Calculations on Cs2AgHoCl6 in Fm-3m with r2SCAN+rVV10 yield a formation energy per atom of -2.24 eV atom⁻¹.

Calculations on Sc2AgSn in P4/mmm with r2SCAN yield a zz component of the Sn electric-field-gradient tensor in its principal axis system of -10.3 ×10²¹ V/m² and an asymmetry parameter of the electric field gradient at Sn of 0.00.

Calculations on SrPd2Al in R-3m with r2SCAN yield a mean atomic volume of 22.1 Å³/atom.

Calculations on ScW2Al4 in I4/mmm with r2SCAN yield an average Bader volume per Sc atom of 11.8 Å³, an average Bader volume per W atom of 29.9 Å³ and an average Bader volume per Al atom of 10.9 Å³.

With r2SCAN, we obtain for Sc3ZnN in Pm-3m an ω_p of 0.61 eV, a root mean square (RMS) electron velocity on the Fermi surface of 1.15 ×10⁵ m/s and a ρ_0 × λ of 170 ×10⁻¹⁶ Ω m².

With r2SCAN+rVV10, we obtain for Cs2RbInAs2 in Ibam an electron effective mass m_n* (density of states) of 0.18 mₑ, a CB effective density of states at 300 K of 2e+18 cm⁻³, an energy distance from the lowest conduction band to the next of 0.69 eV, a hole effective mass of 1.4 mₑ, a hole DOS mass m_dh of 2.2 mₑ and an effective density of states in the valence band at 300 K of 8.2e+19 cm⁻³.

Calculations on MgAgCd2 in Pmmn with r2SCAN yield an ω_p of 7.44 eV, a root mean square (RMS) electron velocity on the Fermi surface of 12.8 ×10⁵ m/s, a ρ_0 × λ of 11.8 ×10⁻¹⁶ Ω m², a minimum plasma frequency of 6.99 eV, a ħω_p (max) of 7.71 eV and a product of resistivity and electron mean free path along the most favourable axis of 11.1 ×10⁻¹⁶ Ω m².

Calculations on BaAg2SiTe2Se2 in Fmm2 with r2SCAN+rVV10 yield a m_e* along a of 0.16 mₑ, an electron effective mass along [010] of 0.19 mₑ and an electron effective mass along the c axis of 0.33 mₑ.

With r2SCAN, we obtain for Ba4Ag2O in I4/mmm a visible light transmittance of a 10 nm film of 63 %, a bandwidth of hyperbolic dispersion of 0.00 eV and a mean interband ε″ (800–2500 nm) of 20.

With r2SCAN+rVV10, we obtain for Rb2Mo3As3 in P-6m2 a shear modulus of 25.2 GPa, a modulus of elasticity in tension of 63.0 GPa, a Poisson ratio of 0.25, a crystallographic density D_x of 5.46 g/cm^3, a bulk modulus of elasticity of 36.0 GPa and a universal anisotropy index A^U of 2.3.

Calculations on Zr4TiAg in P4/mmm with r2SCAN yield an average Bader volume per Zr atom of 21.4 Å³, an average Bader volume per Ti atom of 18.4 Å³ and an average Bader volume per Ag atom of 24.4 Å³.

Calculations on Mg5CrSe6 in C2/m with r2SCAN yield a mean atomic volume of 20.3 Å³/atom.